Crystal  Symmetry  Case  Method  Remark  Result
MgHgGe2As4  I-4  +2.4% uniaxial strain along [001]  HSE06  -  calculated band gap 0.7 eV
CdSnSe  P3m1  -  GAM  -  volume 34 Å³ per atom
Bi2S2ICl  Pm  -  r2SCAN+D3(BJ)  -  highest zone-centre vibration of the computed cell 255.3 cm⁻¹; energy of mixing from BiSCl and BiSI in the P3m1 structure 4.825 meV/atom
D022 VPd3  I4/mmm  +1% biaxial strain in the (001) plane  r2SCAN  without LO-TO splitting  highest zone-center phonon 210 cm⁻¹